{"compound": "K3Bi5Cu2S10", "space_group": "Pnnm", "method": "r2SCAN+rVV10", "shear elastic modulus [GPa]": 21.8, "Young's modulus of elasticity [GPa]": 55.3, "transverse contraction ratio": 0.27, "density ρ [g/cm³]": 5.33, "bulk modulus B [GPa]": 38.6, "universal anisotropy index (5G_V/G_R + K_V/K_R − 6)": 0.40}